Simulation summary

When W_Hf in monoclinic HfO2 (charge +1, spin 1/2, about C1 symmetry, nucleus: O with 1 W at 2.05 Å and 3 Hf at 2.18 to 2.29 Å, 2.05 Å from the atom with the most spin) is calculated with r2SCAN on HSE06 geometries, the quadrupole coupling eQVzz/h of ¹⁷O is -2.34 MHz and the net spin on the atom (in its Voronoi cell) is 0.024 electrons.
When V_O in quartz (SiO2) in P3_221 (charge +1, spin 1/2, about C1 symmetry, nucleus: O with 2 Si at 1.61 to 1.62 Å, 1.62 Å from the atom with the most spin, the highest in isotropic coupling's size of 3 such) is calculated with r2SCAN on HSE06 geometries (remark: this charge is never the stable one), the quadrupole coupling eQVzz/h of ¹⁷O is -5.16 MHz and the net spin on the atom (in its Voronoi cell) is 0.060 electrons.